compound & space group & system & functional & remark & result \\
\hline
quartz (SiO$_{2}$) & #154 & Al–Li complex (Al$_{\mathrm{Si}}$–Li$_{\mathrm{i}}$), charge -1, spin 1/2, about C1 symmetry, nucleus: Si with 4 O at 1.65 to 1.73 Å, with the most spin & r²SCAN on HSE06 geometries & this charge is never the stable one; the isotropic part lacks core polarization & ²⁹Si isotropic hf coupling (A$_{xx}$ + A$_{yy}$ + A$_{zz}$)/3 -385 MHz; ²⁹Si anisotropic HFCC A$_{aniso}$ (A∥ = A$_{iso}$ + 2A_aniso) -22.9 MHz \\
a-ZrO$_{2}$ & - & one triplet O2 molecule, at one cell's bottleneck, in a ring of 4 Zr and 4 O atoms, centred 1.43 Å from the nearest atom of the undisturbed glass, closest contact O to O 2.07 Å & PBE0-D3(BJ) on r²SCAN+rVV10 geometries & not checked against measurements; a learned potential made the glass; the search can miss sites where the gas takes an electron or reacts; for the intact gas, which may also react with the glass; the gas is partly an ion, which semilocal DFT favours; some of the gas's spin passes to the glass; a lower path may be missing & gas permeation barrier, taken as the maximum insertion energy along the easiest path through the glass with respect to the free gas 4.41 eV; migration barrier from the lowest-energy site to the highest saddle point on the most favorable path through the glass 3.32 eV \\
B1 PbSe & - & N interstitial (N$_{\mathrm{i}}$), with the pure elements as reservoirs & r²SCAN+rVV10 with HSE06 band edges & a lower state may be missing; not checked against measurements & defect formation enthalpy with the Fermi energy at midgap 2.80 eV; favored charge state for the Fermi level at the gap center -1 e \\
polar orthorhombic (Pca21) ZrO2 with Ca on 6.25% of the cation sites and compensating vacancies on 3.12% of the O sites & - & (001) film at +2% biaxial strain, one quasi-random Zr30Ca2O62 cell, lowest unconstrained path found for polarization reversal in 32 formula units & HSE06 on r²SCAN+rVV10 geometries & the polar phase is strongly distorted & calculated energy band gap (at the transition state) 5.1 eV \\
amorphous La2Si2O7 & - & reaction Si-O + HCl → Si-Cl + H-O of one molecule with one Si-O bond, at one 1.69 Å bond picked as typical, with the attacked Si bonded to 4 O, and the leaving O to 2 Si and 1 La at angles of 90° and 135° to the bond & r²SCAN on r²SCAN+rVV10 geometries & barely checked against measurements; a learned potential made the glass; other bonds change too; probably about 0.2 eV too low, to judge by coupled cluster on molecules; the search is unsure in glasses with a metal; the highest of 3 saddles; includes the molecule's move from another atom, where it may react more easily; leaves out any barrier to the bond's final parting & activation barrier ΔE‡ referenced to the molecule's most stable precursor state at the bond 0.12 eV \\
Al(111) with 1/4 ML of substitutional Pb in the topmost layer & - & - & r²SCAN+rVV10 & the added element's arrangement is assumed & work function 3.8 eV \\
P-4m2 phase of Si$_{3}$Ge with vanadium substituted for 6.25% of its germanium atoms (7.5×10²⁰ dopants per cm³) & - & ordered alloy, periodic array of neutral dopants, at the undoped r2SCAN lattice, no spin-orbit coupling & r²SCAN & not checked against measurements; the conduction band edge is ill-defined & change in energy on doping of the lowest minority-spin level arising from the splitting of the conduction band edge -0.186 eV; spectral weight of the lowest level of the split conduction band edge (minority spin) 38 %; energy shift on doping of the second-lowest component of the split conduction band minimum in the minority-spin channel 0.264 eV; minority-spin spectral weight carried by the second-lowest level arising from the splitting of the conduction band minimum (CBM) 50 % \\
orthorhombic GeSe & - & Sn atom occupying a Se lattice site (Sn$_{\mathrm{Se}}$) & DD-RSH-CAM & a further charge may be stable; a charge may not be stable & highest thermodynamically stable charge state 4 e \\
the aqueous cleavage of the Si-N bond of SiF3-NHSi(OH)3 (a cluster model of silicon nitride) by water (helped by H3PO4) & - & 3 further explicit waters, etchant at 1 mol/L, associative path & LC-ωPBE-D3(BJ)/SMD//B3LYP-D4 & this method missed its lab check; the change with temperature is unreliable; ωB97M-V's Si-N barriers are far below those from measured etch rates & per-bond log10 TST rate (rate in s⁻¹) for 1 M etchant at T = 80 °C 2.9; per-bond log10 TST rate (rate in s⁻¹) for 1 M etchant at T = 160 °C 4.7 \\
m-HfO$_{2}$ & - & Si–Li complex (Si$_{\mathrm{Hf}}$–Li$_{\mathrm{i}}$), charge -1, atom: Si with 3 O at 1.71 to 1.77 Å and 1 Li at 2.21 Å, part of the defect & r²SCAN & - & ground-state partial charge on silicon from Bader analysis 1.80 e \\
abstraction reaction ReF$_{6}$ + CH$_{3}$ → ReF$_{5}$ + CH$_{3}$F in the gas phase & - & - & ωB97M-V//ωB97X-D3(BJ) & this method missed its lab check on activation energies; strong spin-orbit coupling is left out & activation enthalpy ΔH‡ at 298 K for the triplet pathway from isolated reactants 6.2 kJ/mol \\
single Sn adatom on the W(211) surface & - & - & GGA-PBEsol & the same calculation in r2SCAN+rVV10 missed its lab check on barriers & hopping barrier along the easiest diffusion direction 0.352 eV; adatom migration barrier for hopping in the second most favourable direction 1.574 eV \\